Calculated properties

| Formula | Case | Method | Transition-state Bader charge of the reacting Ga atom [e] | Transition-state Bader charge of the reacting N atom [e] | Transition-state Bader charge of the reacting B atom [e] | Transition-state Bader charge of the reacting C atom [e] |
|---|---|---|---|---|---|---|
| clean (10-10)-oriented GaN surface | reaction B(C2H5)3(g) → B(C2H5)2* + C2H5* (dissociative adsorption; B(C2H5)2 goes to the N atom and C2H5 to the Ga atom) at two top atoms that surface each other across a trough (bare Ga and bare N), slab model with a 1.32 nm² lateral cell | r2SCAN+rVV10 | 1.63 | -1.77 | 1.98 | -0.55 |